Computed values

orthorhombic LiGaO₂ in Pna2₁, No. 33, (010) facet, 9.6 Å thick layer by HSE06@PBE -> computed band gap E_g 4.55 eV; vs measured: bulk LiGaO2 (orthorhombic, Pna21): band gap 5.6 eV
monoclinic Ge₂Si₂N₄SO in Cm, No. 8 by PBE -> computed band gap E_g 3.32 eV
ZrC, thin (110)-oriented layer, approx. thickness 8 Å, Hf instead of the outermost Zr by r2SCAN+SOC -> computed band gap E_g 0.00 eV
orthorhombic GeSi₅ in Imm2, No. 44, (010) facet, film thickness: 11.6 Å, termination: H by HSE06@PBE -> computed band gap E_g 1.55 eV